Calculations on a two-dimensional crystal of Cl₃Fe with r²SCAN (remark: not the ground state) yield an ionization energy of 7.79 eV.